DFT results

At the r²SCAN+rVV10 with HSE06 band edges level, Si at the Te position in ordered Mg0.75Cd0.25Te (P-43m) (atomically ordered alloy) (remark: a further charge may be stable) shows a lowest thermodynamically stable charge state of -2 e.